{"compound": "SrF2", "space_group": "Fm-3m", "system": "fluorite-type structure, in tension along [100], other stresses relaxed", "method": "DFT (PBEsol)", "true tensile stress (at 1% tensile strain) [GPa]": 0.98, "true tensile stress (at 2.5% tensile strain) [GPa]": 2.49, "true tensile stress (at 5% tensile strain) [GPa]": 4.97, "true tensile stress (at 7.5% tensile strain) [GPa]": 7.44, "true tensile stress (at 10% tensile strain) [GPa]": 9.92, "true tensile stress (at 12.5% tensile strain) [GPa]": 12.4}
{"compound": "Pt", "space_group": "Fm-3m", "system": "under uniaxial tension along [100], all other stress components relaxed", "method": "RPBE", "remark": "sensitive to the electronic smearing; past the first instability in r2SCAN", "true tensile stress (at 7.5% tensile strain) [GPa]": 9.14, "true tensile stress (at 10% tensile strain) [GPa]": 12.1, "true tensile stress (at 12.5% tensile strain) [GPa]": 15.3, "true tensile stress (at 15% tensile strain) [GPa]": 18.3, "true tensile stress (at 17.5% tensile strain) [GPa]": 20.8, "true tensile stress (at 20% tensile strain) [GPa]": 22.6}
{"compound": "CoAl", "space_group": "Pm-3m", "system": "under uniaxial tension along [100], all other stress components relaxed", "method": "r2SCAN meta-GGA", "remark": "run without spin, though a magnetic state lies lower at the highest stress", "true tensile stress (at 15% tensile strain) [GPa]": 19.7, "true tensile stress (at 17.5% tensile strain) [GPa]": 20.5, "true tensile stress (at 20% tensile strain) [GPa]": 21.2, "true tensile stress (at 22.5% tensile strain) [GPa]": 22.2, "true tensile stress (at 25% tensile strain) [GPa]": 23.5}
{"compound": "Ru", "space_group": "P63/mmc", "system": "ordered substitutional alloy with Si occupying 1/16 of the Ru sites, electrically neutral P-6m2 cell of Ru15Si, tensile test along [0001], fully relaxed apart from the imposed strain", "method": "DFT (PBEsol)", "true tensile stress (at 1% tensile strain) [GPa]": 5.18, "true tensile stress (at 2.5% tensile strain) [GPa]": 12.4, "true tensile stress (at 5% tensile strain) [GPa]": 22.8, "true tensile stress (at 7.5% tensile strain) [GPa]": 31.2, "true tensile stress (at 10% tensile strain) [GPa]": 37.2, "true tensile stress (at 11.2% tensile strain) [GPa]": 38.3}